Computed values

Within HSE06 on r2SCAN geometries, a Zn atom (neighbours O at 1.95, 2.02, 2.04 and 2.24 Å; H at 1.82 Å; nearest metal In at 2.93 Å; 1.82 Å from the defect) at an O vacancy holding two H (charge 0; as two H on metals; the missing O was bonded to 2 In, 1 Ga and 1 Zn; nearest metals In at 2.1 Å, Zn at 2.2 Å, Ga at 2.3 Å, In at 2.6 Å and Zn at 3.0 Å) in InGaZnO4 in the amorphous state (remark: such values missed their lab check; a learned potential made the glass) is found to have a quadrupole coupling C_Q of ⁶⁷Zn of -13.9 MHz and a field-gradient asymmetry η of 0.81. Within HISS, the (H_{i}–F_{i}) defect complex in monoclinic hafnium(IV) oxide (space group P21/c) (net spin moment: 1 μB for charge -1, 0 μB for charge -2, metastable defect configuration for charge -1) (remark: one charge is never the lowest (negative U); the pair isn't bound at some charges; the host also self-traps holes; such values missed their lab check) is found to have an emission width at 0 K (hole capture at charge -2) of 0.60 eV. Within r²SCAN, wurtzite Al0.75Sc0.25N co-doped with Zn (8.33% of cation sites) and Si (8.33% of cation sites) (relaxed lattice parameters and positions (zero stress), one Al28Sc12Si4Zn4N48 SQS, no configurational averaging) (remark: the same calculation in r2SCAN+rVV10 missed its lab check) is found to have an electromechanical coupling kt² of 12.6 %. polar orthorhombic HfO2 with Ce substituting for 6.25% of the cations (single-domain (111) epitaxial film at -3% in-plane biaxial strain, single Hf30Ce2O64 SQS, 1 ∥ long axis, 3 ∥ polarization defined relative to the fluorite phase) was studied in r²SCAN (remark: not checked against measurements), where its elastic constant C44 equals 94 GPa, its elastic constant C55 equals 96 GPa and its elastic constant C66 equals 138 GPa. Within rev-vdW-DF2, BOC(CH3)(CHC(CH3)(O))* → acac* + B* on the Cu(111) surface (acac: acetylacetonate) is found to have a B-O distance in the transition state (breaking bond) of 2.33 Å, a magnitude of the transition state's imaginary frequency (rigid slab) of 98 cm-1, a net Bader charge on the adsorbate in the transition state of -0.66 e and a zero-point correction to the forward barrier of -0.04 eV. Within PBEsol, the Σ3 (55-1)/(117)[1-10] asymmetric tilt grain boundary in rock-salt ZrN (remark: not checked against measurements; a lower structure may exist) is found to have a grain boundary energy of 1.769 J/m². Within r2SCAN+rVV10, the layered Ruddlesden-Popper perovskite Sr5Ti4O13 ((001) film at +1% biaxial strain, space group Cmc21) (remark: not checked against measurements; its symmetry isn't settled) is found to have a strain energy relative to the stress-free cell of 50.4 meV per formula unit and a mean in-plane stress (positive if tensile) of 2.8 GPa. elemental silicon (110) (space group Fd-3m) (Si atom 2.13 Å beneath the top atom of a relaxed 1×1 slab, 19.2 Å thick, cleaved across a 1.92 Å interlayer gap) was studied in r²SCAN, where its outward displacement from the bulk site equals -0.02 Å, its lateral displacement from the bulk site equals 0.05 Å, its Bader charge equals -0.01 e and its shortest Si-Si distance equals 2.303 Å. Within r2SCAN-D4/SMD//B3LYP-D4 with 12 explicit outer waters, the formation of [YF3(OH)(H2O)4]⁻ from [YF3(H2O)4] and H2O in aqueous solution with release of H⁺ (remark: the same calculation in ωB97M-V/SMD missed its lab check; the method's mean absolute error on like measurements is 2.6 log units) is found to have a pKa at 25 °C of 8.9. the aqueous equilibrium [NbO(OH)3(H2O)2] + C6H8O7 ⇌ [Nb(C6H6O7)(OH)3] + 3 H2O (ligand, in any protonation state: citrate) was studied in r2SCAN-D4/SMD//B3LYP-D4 with 12 explicit outer waters (remark: not checked against measurements, and ωB97M-V/SMD's mean absolute error on binding constants is 1.8 log units), where its log10 of the equilibrium constant at 25 °C equals 6.3. Within LAK on r2SCAN geometries, an O atom (neighbours In at 2.04 Å (which has 5 O), In at 2.07 Å (5 O), In at 2.16 Å (5 O); 2.89 Å from the defect) at an O vacancy (charge 0; the missing O was bonded to 4 In; nearest metals In at 1.6 Å, In at 2.1 Å, In at 2.1 Å and In at 2.7 Å) in In2O3 in the amorphous state (remark: such values missed their lab check; a learned potential made the glass; it may ionize in a larger cell) is found to have a quadrupole coupling C_Q of ¹⁷O of 3.90 MHz and a field-gradient asymmetry η of 0.19. the reaction Al(iPr-amd)I* → AlI* + iPr-amd* on Al/Ni-terminated NiAl(110) (iPr-amd: N,N'-diisopropylacetamidinate) was studied in harmonic transition-state theory on optB88-vdW//rev-vdW-DF2 (remark: the same calculation in rev-vdW-DF2 missed its lab check on barriers; the saddle has no imaginary mode on a rigid slab; the barrier may be far too high, as the path may not begin at the reactant's lowest pose; DFT didn't follow the whole path), where its log10 of the backward rate constant in s⁻¹ (300 °C, per site at unit coverages) equals 9.6. Within rev-vdW-DF2, the NH3 + O → NH2 + OH reaction with all species adsorbed on Mo(110) (remark: not checked against measurements) is found to have a reaction energy (each species adsorbed separately) of 0.29 eV. Within PBEsol ΔSCF on r2SCAN+rVV10 geometries, a surface O atom (bonded to 3 Ru, and to Al of the adsorbate; 0.1 Å above the adsorbate-free surface's top heavy atom) beside intact adsorbed AlCl3 on Ru(0001), with a quarter layer of O in hcp hollows (2×2) (coverage 0.99 per nm²) (remark: its lab check passed, but had no case like this) is found to have a core-level O 1s binding energy (from the Fermi level, calibrated to one measured line) of 531.04 eV. Within ωB97X-D3(BJ), an intermediate of the gas-phase ligand exchange MoO2Br2 + Al(CH3)2Cl → MoO2BrCl + Al(CH3)2Br (singlet, with both the old and the new bonds) is found to have an entropy at 298 K and 1 bar relative to the separated reactants of -175.8 J/(mol K) and a total Hirshfeld charge on the first reactant's atoms of 0.04 e. Within B2GP-PLYP-D3(BJ)//ωB97X-D3(BJ), the gas-phase ion-pair formation e⁻ + Sn(OH)(dmamp) → Sn(dmamp)⁺ + OH⁻ + e⁻ (dmamp: 1-dimethylamino-2-methyl-2-propoxo) (remark: not checked against measurements) is found to have a thermochemical threshold energy at 0 K of 7.68 eV. Within scalar-relativistic MP2, an isolated O⁰–O⁰ atom pair (most stable electronic state found within the spin-unrestricted approach) (remark: less sure, as one determinant describes the pair poorly; unlike r2SCAN's) is found to have a net number of unpaired spins (0.5 Å apart) of 0.00. Ni3Te2 (space group P21/m) (DFT-r2SCAN optimised structure, b0 < a0 < c0) was studied in HSE06 + Boltzmann transport with a constant mean free path (remark: the same calculation in r2SCAN missed its lab check; a component's sign depends on the scattering that is assumed), where its ordinary weak-field Hall coefficient at 295 K (negative if electron-like) (averaged over directions) equals 1.31 ×10⁻¹⁰ m³/C. Within r²SCAN, wurtzite Al0.67Sc0.33N doped with 16.7% Ga on the cation sites (film orientation (0001), -3% biaxial strain, Al24Sc16Ga8N48 simulation cell, one quasi-random structure) (remark: not checked against measurements) is found to have a static permittivity perpendicular to c (at fixed strain) of 9.48 and a static permittivity along c (at fixed strain) of 11.32. Within ωB97M-V//ωB97X-D3(BJ), gaseous SiMe3(O2CH) (name: (formato)trimethylsilane) (remark: not checked against measurements) is found to have a vertical ionization energy of 10.60 eV and an adiabatic ionization energy of 9.33 eV. Within ωB97M(2)//PBE0-D3(BJ), the gas-phase reaction Mo(OiPr)6 → MoH(OiPr)5 + Me2CO (remark: not checked against measurements) is found to have a reaction enthalpy at 298 K of 137.8 kJ/mol. Within r²SCAN, the Σ77 (645)[11-2] symmetric tilt grain boundary in CsCl-type IrAl is found to have a radius of the largest interstitial hole, to the nearest nucleus of 2.25 Å. a free neutral La atom (lowest spin-unrestricted state found) was studied in scalar-relativistic ωB97M-V, where its net number of unpaired spins equals 1. Within r²SCAN, an In atom (neighbours O at 2.09, 2.12, 2.16, 2.22 and 2.58 Å; nearest metal Zn at 3.00 Å; 2.09 Å from the defect) with the most spin in its sphere at an O vacancy (charge +1; the missing O was bonded to 3 In and 1 Zn; nearest metals Zn at 1.8 Å, In at 2.1 Å, In at 2.1 Å, In at 2.9 Å and In at 3.1 Å) in amorphous InZnO_x (In/Zn = 1/1) (remark: not checked against measurements; a learned potential made the glass; it may ionize in a larger cell; this method's Ga and In couplings were 30 to 70% too small in two measured radicals; the isotropic part lacks core polarization; this form is never the stable one in HSE06) is found to have an isotropic ¹¹⁵In hyperfine coupling of 1483 MHz, a principal ¹¹⁵In hyperfine value (smallest in size) of 1433 MHz, a principal ¹¹⁵In hyperfine value (middle in size) of 1439 MHz and a principal ¹¹⁵In hyperfine value (largest in size) of 1576 MHz.